formula; case; method; remark; result
magnesium aluminum oxide spinel; substitutional selenium on the oxygen site (SeO); DFT-r2SCAN; -; "Q_Bader(Se), q = +4 0.76 e; Q_Bader(Se), q = +1 -0.98 e; Q_Bader(Se), q = 0 -1.59 e"
α-beryllia; substitutional selenium on the oxygen site (SeO); DFT-r2SCAN; may be far off, from a poor partition; "Q_Bader(Se), q = +6 2.06 e; Q_Bader(Se), q = +4 0.76 e; Q_Bader(Se), q = +3 0.21 e; Q_Bader(Se), q = +2 -0.38 e; Q_Bader(Se), q = +1 -0.95 e; Q_Bader(Se), q = 0 -1.59 e"